DFT results

ZrSn2PtSe8, 2D sheet, ε_biax = +0.75% in plane | GGA-PBEsol | mean distance to the nearest neighbour: 2.592 Å | height between the outermost atoms: 3.202 Å | shortest distance from Sn to its first shell of neighbours: 2.697 Å | longest distance from Sn to its first shell of neighbours: 2.710 Å
KNaNiF4 [Fmm2], +2% biaxial strain in the (110) plane | PW91 | magnetic moment: 0.0 μB per atom
K2S2O4ClF [Pm], -2% uniaxial strain along [100] | HSE06@PBE | calculated band gap: 2.6 eV
MnFeNi6 [P4/mmm] | GGA-PBE | calculated band gap: 0.0 eV
Ni3AuCu2Sn2 [Pm], (001) biaxial strain, ε = +1.2% | GGA-PBEsol | longest distance from Cu to its first shell of neighbours: 2.909 Å | strain normal to the (001) plane: -1.356 %
TaWNb [P3m1] | PET-OMat-S (machine-learned potential) | formation energy: 0.3 eV per atom
YNi2P2 [I4/mmm] | vdW-DF | lowest optical phonon at the zone centre (negative if imaginary): 121.7 cm⁻¹
RbNaH2O2 [Pm], +3% biaxial strain in the (001) plane, other dimensions held | SevenNet-0 (machine-learned potential) (remark: without LO-TO splitting) | highest zone-center phonon: 3760 cm⁻¹